First-principles data

third transition state in the aqueous cleavage of the Si-Sb bond of SiH2(OH)-SbH2 (a cluster model of antimony-doped silicon) by acid hydrolysis with H3O⁺, 3 further explicit waters, etchant at 1 mol/L, associative path; at this point: Si-Sb breaks and H transfer
functional: ωB97M-V/SMD//B3LYP-D4
Si-Sb Wiberg bond order (bond to the leaving group): 0.52
IAO partial charge of the central Si: 1.17 e
IAO-derived partial atomic charge on the Sb being displaced: 0.56 e